First-principles data

We ran DFT (r2SCAN) on the (11-20) surface of rhombohedral AsGaInN (space group R3m) (7.4 Å thick film) and found that its γ_surf is 0.27 J/m².
When neutral V_{Pb} (site 2 of 2) in monoclinic Mg4Pb4S7Se (space group C2/m) (32-atom supercell, elemental reference states) is calculated with DFT (r2SCAN), the ΔE_f is 2.31 eV.
We ran DFT (LDA) on the (110) surface of tetragonal AlCoCu3 (space group I4mm) (3.8 Å thick film) and found that its density of electronic states g(E) within roughly 0.2 eV on either side of the Fermi level is 0.594 states/eV per atom, its spin polarization near E_F is -31.56 % and its largest atomic spin magnetic moment is 1.754 μB.
We ran DFT (r2SCAN) on the (010) surface of monoclinic ordered Hf0.5Zr0.5O2 (space group Pc) (15.1 Å thick film) and found that its electron affinity is 3.42 eV.
We ran hybrid DFT (HSE06) on neutral V_{Zn} (12-fold site) in hexagonal LaPt4Zn6 (space group P-6m2) (33-atom supercell, elemental reference states) (remark: doubtful: it includes the strain energy of another functional's geometry) and found that its ΔE_f is 1.70 eV.
When a film, in (11-20) orientation, of CuGaMn (approximately 8 Å thick, with Ni on the outermost Cu sites) is calculated with DFT (r2SCAN), the E_vac − E_F is 4.55 eV.
We ran HSEsol on the (100) surface of tetragonal Ni8Pt (space group I4/mmm) (7.5 Å thick film) (remark: doubtful: the cells may be in different spin or electronic states, so their differences needn't come from the stated change) and found that its density of electronic states g(E) within roughly 0.2 eV on either side of the Fermi level is 0.253 states/eV per atom, its spin polarization near E_F is 8.01 % and its largest atomic spin magnetic moment is 1.180 μB.
When the (010) surface of orthorhombic AgSSrTe2Y (space group Cmcm) (14.3 Å thick film) is calculated with hybrid DFT (HSE06), the calculated E_g is 1.68 eV.
We ran DFT (r2SCAN) on a neutral In vacancy (site 2 of 4) in In2GaP2As (space group Pm) (24-atom cell) and found that its mean outward displacement of first-shell atoms from the defect site is -0.124 Å and its displacement d_max of the most displaced host atom is 0.237 Å.
When the (010) surface of orthorhombic cadmium telluride (space group Pbca) (18.4 Å thick film) is calculated with DFT (PBEsol), the γ_surf is 0.18 J/m².
When the (110) surface of monoclinic Ba3Ga4Si2 (space group C2/m) (4.0 Å thick film) is calculated with DFT (PBEsol) (remark: doubtful: the average over energy may be far from the value at the Fermi level itself, and can even change the other way), the density of electronic states g(E) within roughly 0.2 eV on either side of the Fermi level is 0.600 states/eV per atom.
When Hf_{Ti} in tetragonal CuTiZr (space group P4/nmm) (substituted fraction x = 1/8) is calculated with r2SCAN+rVV10+SOC (remark: doubtful: it includes the strain energy of another functional's geometry), the ΔE_sub is -0.01 eV.
When Nb substituting for Al in wurtzite AlN (space group P63mc) (1 in 24) is calculated with PET-OMat-S+D3(BJ) (machine-learned potential), the ΔE_sub is 3.74 eV.
We ran DFT (r2SCAN) on tetragonal CaNi4Sb2 (space group I4/mcm) and found that its cell volume per atom is 16.2 Å3/atom.
When orthorhombic In3Rh (space group Pnma) is calculated with DFT (PBEsol), the cell volume per atom is 20.3 Å3/atom.
We ran optB88-vdW on Sb_{Ni} in L12 GeNi3 (space group Pm-3m) (4.17% Sb doping) and found that its density of electronic states g(E) within roughly 0.4 eV on either side of the Fermi level is 0.620 states/eV per atom.
We ran DFT (r2SCAN) on orthorhombic Ag2BaS4V (space group I222) and found that its magnetization M is 0.13 Bohr magnetons per atom.
When tetragonal Nb4Se4Ta (space group I4/m) is calculated with PET-MAD-S 1.6 (machine-learned potential), the B_0 is 107 GPa.
When the (100) surface of tetragonal AuZr8 (space group I4/mmm) (14.3 Å thick film) is calculated with r2SCAN+SOC, the E_vac − E_F is 3.41 eV.
We ran DFT (PBEsol) on Fe_{Sc} in orthorhombic yttrium scandate (space group Pnma) (12.5% Fe doping) (remark: doubtful: two programs disagree under PBEsol) and found that its total spin magnetic moment of the cell is 5 μB and its largest atomic spin magnetic moment is 3.889 μB.
We ran DFT (r2SCAN) on the (11-20) surface of In5P3As2 (space group R-3m) (3.9 Å film) and found that its γ_surf is 0.50 J/m².
We ran r2SCAN+D3(BJ) on neutral Ta_{V} in rhombohedral MoTa2V3 (space group R-3m) (24 atoms per supercell) and found that its density of electronic states g(E) within roughly 0.4 eV on either side of the Fermi level is 0.625 states/eV per atom.
We ran r2SCAN+D3(BJ) on trigonal lithium hexafluorosilicate (space group P321) and found that its cell volume per atom is 9.5 Å3/atom.
When Li_{Cu} in orthorhombic AgCuIn4 (space group Fmmm) (substituted fraction x = 1/4) is calculated with DFT (r2SCAN), the unit-cell edge length a is 9.546 Å, the cell parameter along the b axis is 9.564 Å, the cell length c is 11.24 Å, the average distance from the dopant site to its 10 nearest neighbors is 2.854 Å and the per-atom volume change ΔV/V_0 is 0.974 %.